Simulation summary

PBEsol+D3 gives ordered In0.75Al0.25As (P-4m2) (on the lattice of In3AlP4) a calculated band gap of 0.65 eV.
DFT (r2SCAN) predicts that HfZrC (R3m) (on the lattice of HfTiC) has a density of states within about 0.2 eV of the Fermi level of 0.381 states/eV per atom and a mean Fermi velocity of 4.883 10⁵ m/s.
revPBE predicts that ZnSe (zinc selenide) (P6_3/mmc) has a calculated band gap of 0.00 eV. As measured, ZnSe (F-43m) has a band gap of 2.58 eV (298 K, direct).
PET-OMat-S (machine-learned potential) gives LiPN2 (I-42d) a mean lattice thermal conductivity at 300 K of 34.00 W/(m K), a lattice thermal conductivity across the c axis at 300 K of 33.55 W/(m K), a lattice thermal conductivity along the c axis at 300 K of 34.90 W/(m K) and a mean lattice thermal conductivity at 300 K with a single isotope of each element of 35.38 W/(m K).